{"formula": "Mg2CaSb2", "sg": "P-3m1, #164", "case": "(10-11) face, 10.6 Å thick film", "xc": "PBEsol", "surface energy γ [J/m^2]": 0.8}
{"formula": "ordered GaAs0.5Sb0.5", "sg": "R3m, #160", "case": "(11-20) face, 4.2 Å thick film", "xc": "PET-MAD-S 1.6 (machine-learned potential)", "surface energy γ [J/m^2]": 0.5}
{"formula": "cristobalite-type BAsO4", "sg": "I-4", "case": "(100) surface, 9.0 Å film", "xc": "PBEsol", "surface energy γ [J/m^2]": 1.4}
{"formula": "GaTlPAs", "sg": "R3m, #160", "case": "(11-20) face, 6.2 Å thick film", "xc": "SCAN", "remark": "doubtful: it includes the strain energy of another functional's geometry", "surface energy γ [J/m^2]": 0.6}
{"formula": "CsInO2", "sg": "P63/mmc", "case": "(11-20) surface, 6.8 Å film", "xc": "LAK", "remark": "doubtful: it includes the strain energy of another functional's geometry", "surface energy γ [J/m^2]": 0.4}
{"formula": "CSi2", "sg": "Imma, #74", "case": "(110) face, 11.3 Å thick film", "xc": "PBE", "remark": "doubtful: it includes the strain energy of another functional's geometry", "surface energy γ [J/m^2]": 1.1}
{"formula": "Nb2TaC3", "sg": "P-3m1, #164", "case": "(10-10) face, 8.2 Å thick film", "xc": "r2SCAN+rVV10", "remark": "doubtful: it includes the strain energy of another functional's geometry", "surface energy γ [J/m^2]": 3.6}
{"formula": "cubic CsO4Cl", "sg": "F-43m", "case": "(110) surface, 8.6 Å film", "xc": "PBE", "remark": "doubtful: the cell's symmetry or starting geometry may have kept it from a lower structure", "surface energy γ [J/m^2]": 0.1}